{"formula": "bare Mo(110) facet", "case": "reaction HfCl4 → HfCl3* + Cl* (dissociative adsorption), 1.12 nm² simulation cell", "xc": "r2SCAN+rVV10", "TS bond length of the Hf–Cl bond that is cleaved [Å]": 3.18, "νi(TS), lower bound [cm-1]": 20}
{"formula": "IrH(CO)4* → Ir(CO)4* + H* on Ir(111)", "xc": "rev-vdW-DF2", "remark": "this method missed its lab check; it probably has a faster way to split; only an estimate, as no saddle converged; a reactant or product has no intact minimum", "TS energy vs. gas-phase reactant [eV]": -3.21}